a mean-field microkinetic model on rev-vdW-DF2 (worse than guessing on published processes) predicts that ABC-type thermal ALD of Mo on Mo(110) (A = Mo(C6H6)2, B = CH3CH2I, C = H2) (doses: 10 Pa for 2 s then 100 Pa for 10 s then 100 Pa for 10 s, with 5 s purges) (remark: this model missed its lab check; the model has no sink for the precursor's carbon, so any that stays limits growth; no growth of Mo, with solid MoC favoured; that may be false, as this functional puts deposition too far uphill; the precursor alone deposits more if its residues can form a compound) has a net Mo growth per cycle (400 °C) of 0.00 atoms/nm².